Within r²SCAN, an O dangling bond (backed by one Si) with added F near the interface of SiO2 on Si(001) (a-SiO<sub>2</sub> side of interface 1, d = 4.0 Å) (remark: one site in one model; shallow levels aren't counted; a lower structure may be missing; the passivant doesn't stay bonded at the defect; the defect moves or rebonds away from this site) is found to have an equilibrium trap charge state with E<sub>F</sub> at E<sub>v</sub> of Si of -1 e and an equilibrium charge state at E<sub>F</sub> = E<sub>C</sub> in Si of -2 e.
H_i near the interfaces of HfO<sub>2</sub> with a SiO<sub>2</sub> interlayer on Si(110) (1.2 Å into the Si from interface 1, the upper (110) face of Si against SiO2, bonded to 1 O at charge +1, bonded to 1 Si at charge -1) was studied in HSE (remark: one site in one model; shallow levels aren't counted; its depth differs with its charge), where its equilibrium trap charge state with E<sub>F</sub> at E<sub>v</sub> of Si equals 1 e and its equilibrium charge state at E<sub>F</sub> = E<sub>C</sub> in Si equals -1 e.
an O vacancy near the interface of Hf0.5Zr0.5O2/SiO2 on Si(001) (3.6 Å into the amorphous Hf0.5Zr0.5O2 from interface 2, the first interface of SiO2 with Hf0.5Zr0.5O2, at a site bonded to 1 Hf + 3 Zr) was studied in HISS (remark: one site in one model; shallow levels aren't counted; the defect moves or rebonds away from this site; a lower structure may be missing), where its equilibrium trap charge state with E<sub>F</sub> at E<sub>v</sub> of Si equals 2 e and its equilibrium charge state at E<sub>F</sub> = E<sub>C</sub> in Si equals 0.00 e.